formula  method  remark  result
Cmce BaB2Se6(001)/P42/mnm CoF2(100) interface  r²SCAN+rVV10  -  separation work 0.459 J m⁻²; d_min (film–substrate) 2.48 Å; interfacial dipole energy -0.377 eV
Rh(001)/baddeleyite-type ZrO2(001)  r²SCAN+rVV10  this method failed a lab check: a work of adhesion's change between two substrates  ideal work of separation (W_sep) 1.78 J m⁻²; work of adhesion (capped at twice the metal surface energy) 1.78 J m⁻²; Young contact angle θ_Y 115 °
Fm-3m Pt(100)/P63/mmc CrSb(10-10) interface  r²SCAN+rVV10  -  separation work 3.33 J m⁻²; d_min (film–substrate) 2.54 Å; Φ(Pt) − Φ(CrSb) 0.824 eV
CoAl(110) on TaN-ended TaN(10−11) (tungsten carbide structure)  r²SCAN+rVV10  -  ideal work of separation (W_sep) 3.32 J m⁻²; work of adhesion (capped at twice the metal surface energy) 3.32 J m⁻²; Young contact angle θ_Y 76.0 °; interface spacing 2.00 Å
R-3m RbLuS2(10-14)/Pm-3m KZnF3(110) interface  r²SCAN+rVV10  -  separation work 0.672 J m⁻²; d_min (film–substrate) 2.15 Å; interfacial dipole energy 0.0358 eV
R-3m Bi(0001)/I4/mmm NbPd3(101) interface  r²SCAN+rVV10  -  separation work 2.24 J m⁻²; d_min (film–substrate) 2.81 Å; Φ(Bi) − Φ(NbPd3) -0.689 eV
I4/mmm Ba4As2O(001)/R-3m Ge4As2Te7(0001) interface  r²SCAN+rVV10  -  separation work 0.485 J m⁻²; d_min (film–substrate) 3.53 Å; interfacial dipole energy -0.743 eV
C2/m TaSb2(001)/P63mc CdS(10-10) interface  r²SCAN+rVV10  this method failed a lab check: work of separation  separation work 1.51 J m⁻²
Fm-3m Co2FeAl(110)/Pmmn RuB2(110) interface  r²SCAN+rVV10  -  separation work 4.53 J m⁻²; d_min (film–substrate) 2.09 Å; Φ(Co2FeAl) − Φ(RuB2) -0.588 eV
Pbam Ru5Si3(010) on P-6m2 WN(10-10)  r²SCAN+rVV10  -  separation work 2.33 J m⁻²; d_min (film–substrate) 1.84 Å; Φ(Ru5Si3) − Φ(WN) -0.514 eV
Pm-3m NbO(110)/I-42d AgInS2(101) interface  r²SCAN+rVV10  this method failed a lab check: work of separation  separation work 1.85 J m⁻²
F-43m HoNiSb(100)/P4mm BaTiO3(100) interface  r²SCAN+rVV10  -  separation work 1.68 J m⁻²; d_min (film–substrate) 1.80 Å; interfacial dipole energy -0.283 eV
F-43m ZrCoBi(110)/P21/c As2Se3(010) interface  r²SCAN+rVV10  -  separation work 1.41 J m⁻²; d_min (film–substrate) 2.32 Å; interfacial dipole energy -0.661 eV
P63/m Ca5P3O12F(0001)/P63/mmc MoS2(0001) interface  r²SCAN+rVV10  -  separation work 0.295 J m⁻²; d_min (film–substrate) 2.90 Å; interfacial dipole energy -0.118 eV
Ia-3 Dy2O3(110) on F-43m ZnS(110)  r²SCAN+rVV10  -  separation work 1.47 J m⁻²; d_min (film–substrate) 1.94 Å; interfacial dipole energy -2.42 eV
Im-3m Nb(100) on P-4m2 CdZnTe2(100) [zincblende (110)], fit 3  r²SCAN+rVV10  this method failed a lab check: work of separation  separation work 2.15 J m⁻²